Simulation summary

* B27 TiSi: PW91 (remark: doubtful: it includes the strain energy of another functional's geometry) formation energy -0.75 eV/atom [measured: formation enthalpy -159 kJ/mol]
* tetragonal double perovskite Sr$_2$GaSbO$_6$: r²SCAN+D3(BJ) (remark: doubtful: it includes the strain energy of another functional's geometry) formation energy -2.54 eV/atom
* CsRbGa2S4 (C2): SevenNet-0+D3(BJ) (machine-learned potential) formation energy -1.15 eV/atom
* HfWO$_4$ (Cmmm): DFT (PBEsol) formation energy -2.57 eV/atom